Calculations on the N_O defect in a-In-Ga-Zn-O with a cation ratio of In:Ga:Zn = 3:1:2 (charge +1, as N bonded to an O, with O bonded to Ga at 1.99 Å, In at 2.28 Å, and N bonded to In at 2.10 Å, In at 2.14 Å, In at 2.17 Å) with r2SCAN (remark: a learned potential made the glass) yield an O–N bond length of 1.540 angstrom, a largest harmonic vibrational wavenumber with only the defect atoms free to move of 765 cm-1, a Bader charge q_Bader of that O of -0.86 e and a Bader charge q_Bader of that N of -0.93 e.
With r2SCAN, we obtain for nitrogen substituting for oxygen in amorphous indium gallium oxide with In:Ga = 1:2 (charge +1, as N bonded to an O, with O bonded to Ga at 1.99 Å, In at 2.17 Å, and N bonded to Ga at 1.96 Å, In at 2.14 Å, In at 2.23 Å) (remark: a learned potential made the glass) an O–N bond length of 1.474 angstrom, a largest harmonic vibrational wavenumber with only the defect atoms free to move of 886 cm-1, a Bader charge q_Bader of that O of -0.90 e and a Bader charge q_Bader of that N of -0.84 e.
Calculations on N on O's site in amorphous In-Ga-Zn oxide (In:Ga:Zn = 1:4:1) (charge +1, as N bonded to an O, with O bonded to Ga at 1.85 Å, and N bonded to Ga at 1.88 Å, Ga at 1.94 Å, Ga at 2.01 Å) with r2SCAN (remark: a learned potential made the glass) yield an O–N bond length of 1.431 angstrom, a largest harmonic vibrational wavenumber with only the defect atoms free to move of 971 cm-1, a Bader charge q_Bader of that O of -0.81 e and a Bader charge q_Bader of that N of -0.90 e.
With r2SCAN, we obtain for the N_O defect in a-In-Ga-Zn-O with a cation ratio of In:Ga:Zn = 4:1:1 (charge +1, as N bonded to an O, with O bonded to Zn at 1.96 Å, In at 2.13 Å, and N bonded to Zn at 1.97 Å, In at 2.14 Å, In at 2.23 Å) (remark: a learned potential made the glass) an O–N bond length of 1.520 angstrom, a largest harmonic vibrational wavenumber with only the defect atoms free to move of 778 cm-1, a Bader charge q_Bader of that O of -0.89 e and a Bader charge q_Bader of that N of -0.87 e.